Compound  Space group  Case  Theory  Remark  Result
structurally amorphous HfSi  -  static configuration from a melt quench  r2SCAN + Kubo-Greenwood on PBEsol geometries  this method missed its lab check on glasses; a learned potential made the glass  residual resistivity 198 micro-ohm cm
hexagonal palladium silicide  P-62m  O atoms randomly occupying interstitial sites, mean over directions with stationary atoms, 12.2 defects for every 100 sites of the host lattice  LDA + Kubo-Greenwood on PBEsol geometries  not checked against measurements; from only two cells; part may come from the host's own distortion; the lattice partly rebuilt itself on relaxing; a cell changed shape, which a film might not allow  residual resistivity ρ0 194 micro-ohm cm; ρ_res/c (c = defect concentration) 16 μΩ cm per % of sites
tetragonal tungsten disilicide  I4/mmm  C atoms randomly occupying interstitial sites, mean over directions with stationary atoms, 5.8 defects for every 100 sites of the host lattice  PBEsol + Kubo-Greenwood  not checked against measurements; the true value may be far higher, owing to localization; the host has few or slow carriers, so it may be off severalfold; the interstitials may not be on their most stable site; another site could change it twofold or more  residual resistivity ρ0 265 micro-ohm cm; ρ_res/c (c = defect concentration) 46 μΩ cm per % of sites
TaC  Fm-3m  randomly placed Si atoms on Ta sites, 12.0 per 100 lattice sites, or 24% of the Ta sites, atoms at rest, averaged over directions  LDA + Kubo-Greenwood on PBEsol geometries  not checked against measurements  residual resistivity ρ0 92.8 micro-ohm cm; ρ_res/c (c = defect concentration) 7.7 μΩ cm per % of sites
cubic LiAl3  Pm-3m  site-exchange disorder, direction-averaged, atomic motion neglected, long-range order 0.00, ordered limit 1, random limit 0  PBEsol + Kubo-Greenwood  not checked against measurements  residual resistivity ρ0 26.3 micro-ohm cm
tetragonal ditungsten nitride  I41/amd  randomly located tungsten vacancy defects (V_W), W-site fraction 5%, overall site fraction 3.1/100, no phonons, direction-averaged  r2SCAN + Kubo-Greenwood on PBEsol geometries  not checked against measurements  residual resistivity ρ0 83.3 micro-ohm cm; ρ_res/c (c = defect concentration) 27 μΩ cm per % of sites
cubic copper  Fm-3m  aluminum atoms randomly occupying copper lattice sites, mean over directions with stationary atoms, 12.0 defects for every 100 sites of the host lattice  r2SCAN + Kubo-Greenwood on PBEsol geometries  not checked against measurements  residual resistivity ρ0 9.3 micro-ohm cm; ρ_res/c (c = defect concentration) 0.77 μΩ cm per % of sites
hexagonal tantalum disilicide  P6222  tantalum atoms randomly occupying silicon lattice sites, Si-site fraction 9%, overall site fraction 5.8/100, no phonons, direction-averaged  r2SCAN + Kubo-Greenwood on PBEsol geometries  not checked against measurements  residual resistivity ρ0 175 micro-ohm cm; ρ_res/c (c = defect concentration) 30 μΩ cm per % of sites
cubic tungsten  Im-3m  aluminum atoms randomly occupying tungsten lattice sites, mean over directions with stationary atoms, 12.0 defects for every 100 sites of the host lattice  LDA + Kubo-Greenwood on PBEsol geometries  not checked against measurements; spin-orbit coupling, which is left out, would probably raise it  residual resistivity ρ0 100 micro-ohm cm; ρ_res/c (c = defect concentration) 8.3 μΩ cm per % of sites
tetragonal Al3Ru2  I4/mmm  randomly located ruthenium vacancy defects (V_Ru), Ru-site fraction 8%, overall site fraction 3.0/100, no phonons, direction-averaged  PBEsol + Kubo-Greenwood  not checked against measurements  residual resistivity ρ0 64.8 micro-ohm cm; ρ_res/c (c = defect concentration) 22 μΩ cm per % of sites
tetragonal niobium trialuminide  I4/mmm  O atoms randomly occupying interstitial sites, tetragonal D022, 12.0 defects for every 100 host lattice sites, static atoms, orientationally averaged  PBEsol + Kubo-Greenwood  not checked against measurements; over 15% unsure, as the sampled cells differ; the extrapolation to zero broadening is over 20% unsure; the true value may be far higher, owing to localization; the host has few or slow carriers, so it may be off severalfold; functionals differ widely on it  residual resistivity ρ0 532 micro-ohm cm; ρ_res/c (c = defect concentration) 44 μΩ cm per % of sites
Re2Al  I4/mmm  randomly placed Re atoms on Al sites, 6.2 per 100 lattice sites, or 19% of the Al sites, atoms at rest, averaged over directions  r2SCAN + Kubo-Greenwood on PBEsol geometries  not checked against measurements  residual resistivity ρ0 128 micro-ohm cm; ρ_res/c (c = defect concentration) 21 μΩ cm per % of sites